DFT results

Compound & Symmetry & Case & Functional & Remark & Result \\
\hline
3R-AgNiO2 & R-3m & (0001) surface, ending in O over Ni & r²SCAN & - & work function Φ 7.59 eV \\
CaF2-type PtGa2 & - & (110) slab, terminated by a half layer of PtGa2 over PtGa2 & r²SCAN & - & E_surf 1.15 J/m² \\
mercury zinc sulfide HgZnS2 & No. 115 & point defect S_Zn, in the growth that favours it most & r2SCAN with HSE06 band edges & - & defect formation energy at mid-gap 1.80 eV \\
europium cobalt phosphide Eu2Co12P7 & No. 174 & (10-10) slab, terminated by CoP over Co and, on the other side, terminated by Co over P and Eu & r²SCAN & - & average surface formation energy 1.65 J/m²; mean direction-averaged surface stress (tensile positive) 0.9 N/m \\
zinc-blende aluminum arsenide & - & migration of the Ca_Al–V_Al pair, q = -4 & r²SCAN & The guest and the vacancy have formal charges of one sign, so they may repel, and be kept together only by the definition; In r2SCAN a form with the empty site further from the guest, or the host further rearranged, lies up to 0.1 eV below the lowest compact form; The r2SCAN search in 216 sites also met a path whose top is at only about 1.5 eV & migration energy (Em) for three-dimensional transport 1.88 eV \\
intermetallic Y6PdZn5 & No. 71 & (011) slab, terminated by a half layer of Pd over Y & r²SCAN & - & scalar surface stress ½ Tr f (positive if tensile) 0.4 N/m \\
B2 VTc & - & (110) slab, terminated by VTc over VTc & r²SCAN & - & work function Φ 4.71 eV \\
Sr5Bi2O2 & P4/mmm & (102) surface, ending in half a plane of Sr over Sr and Sr & r2SCAN+rVV10 & - & computed surface electronic gap 0.46 eV \\
strontium gallate & No. 14 & point defect F_O, site 4e at 0.19 0.72 0.42, in the growth that favours it most & r2SCAN with HSE06 band edges & - & defect formation energy at mid-gap 0.08 eV \\
monoclinic aluminium niobate & - & point defect V_Al & r2SCAN with HSE06 band edges & further charges may be stable & number of unpaired electrons (q = +2) 1; number of unpaired electrons (q = +1) 0.00; number of unpaired electrons (q = -1) 0.00; number of unpaired electrons (q = -2) 1; number of unpaired electrons (q = -3) 0.00 \\
MgMnGa2O6 & R3 & (10-17) surface, ending in O over Mg (out of MgGa), O and Mn, from the bulk band edges & HSE & - & electron affinity (EA) 3.99 eV \\
CsYCdSe3 & Cmcm & Cd on Cs's site & r2SCAN+rVV10 with HSE06 band edges & - & ZPL energy for hole capture by the 0 charge state 1.66 eV; reorganization energy for hole capture by the q = 0 defect 1.09 eV; vertical emission energy for radiative hole capture by the 0 state 0.57 eV; PL band width W(300 K) for hole capture by the 0 state 0.56 eV \\